First-principles data

TaAlCo<sub>4</sub>Mo<sub>2</sub> [P-4m2] | DFT (PBEsol) | cell volume per atom 13 Å^3/atom